DFT results

According to r²SCAN on HSE06 geometries, a vacancy of Ge next to interstitial H in diamond-cubic Ge [Fd-3m] (at the measured lattice, charge -2, spin 1/2, about Cs symmetry, nucleus: Ge with 4 Ge at 2.45 to 2.49 Å, 4.31 Å from the atom with the most spin, mean of 2 alike) (remark: probably depends on the cell's size; sensitive to the k-mesh; the isotropic part lacks core polarization) has a ⁷³Ge isotropic HF parameter a of -9.74 MHz and an anisotropic ⁷³Ge hyperfine coupling constant b (A∥ = a + 2b) of -2.13 MHz.